[r2SCAN] Ca4Pd5P5 in No. 63: C44 = 37.4 GPa, C55 = 36.7 GPa, C66 = 49.2 GPa